First-principles data

Within ωB97X-D3(BJ), gaseous AgBr (name: silver monobromide) is found to have a zero-point energy of 0.016 eV and a harm. freq. of 252 cm-1.
Within LDA, MgO:Be (rock salt, 1 Be_Mg in 16 f.u.) ((111) film at +1% biaxial strain, space group Cm, pseudocubic axes a ≤ b ≤ c, single domain at 0 K and fixed strain) (remark: the same calculation in r2SCAN+rVV10 missed its lab check; r2SCAN+rVV10 misses the rise in permittivity seen in real (Be,Mg)O films) is found to have an average static permittivity ⟨εs⟩ of 10.2, an out-of-plane ε(0) of 10.0, a static dielectric constant along a of 10.1, an εb(0) of 10.2 and a total (ionic + electronic) dielectric constant in the c direction of 10.2.